Calculated properties

Within SevenNet-0 (machine-learned potential), MgAuBiTe3 (P21/m) (remark: without LO-TO splitting) is found to have a highest-frequency Γ mode without LO–TO splitting of 216 1/cm.
LaY5As6 (C2/m) was studied in WC (remark: doubtful: it includes the strain energy of another functional's geometry), where its ΔH_f equals -1.61 eV/atom.
Within hybrid DFT (HSE06), Al replacing Ni in K2PdNiH6 (P-3m1) (1 in 6) is found to have a substitution energy E_sub of 0.79 eV.
TiPtS2Te2 (P1) was studied in r2SCAN+rVV10, where its near-Fermi-level density of states (DOS, window half-width ≈ 0.4 eV) equals 0.231 states/eV per atom.
Within optPBE-vdW, Ir4NbSn7 (Amm2) (middle pair) is found to have a near-Fermi-level density of states (DOS, window half-width ≈ 0.4 eV) of 0.403 states/eV per atom.
A neutral O vacancy (next to 3 Si) in ZrSi3O8 (Cmmm) (24-atom cell) was studied in GW (G₀W₀@HSE06) (remark: doubtful), where its theoretical largest E_g near the Fermi energy equals 3.219 eV.
Mg4Zn4S3O2SeTe2 (Pmm2) was studied in MACE-MPA-0 (machine-learned potential) (remark: doubtful: the cell and its end members may not have kept one structure), where its formation energy referenced to the Pmm2 phases of Zn8S3O2SeTe2 and Mg8S3O2SeTe2 equals 8.047 meV per atom.
Within DFT (r2SCAN), CdSn5TeS5 (Cm) is found to have an average volume per atom of 26.5 A^3/atom.
Within DFT-PBEsol, a neutral O vacancy (site 3 of 8) in ordered Mg0.375Cd0.125Zn0.5O (P3m1) (48-atom cell, from the pure elements) is found to have a formation energy of 1.76 eV.
Within DFT-PBEsol, a neutral Ir vacancy in Fr4IrO4 (C2/m) (36-atom cell) (remark: not the ground state) is found to have a M_tot per cell of 7.091 μB and a largest atomic spin magnetic moment of 0.775 μB.
Within SevenNet-l3i5 (machine-learned potential), Sc3PdO (I4/mcm) is found to have a ΔH_f of -1.64 eV/atom.
Within r2SCAN+rVV10, Bi replacing Se (next to 1 Mo and 2 V) in MoVSe4 (Pmma) (1 in 16) is found to have a substitution energy E_sub of 1.79 eV.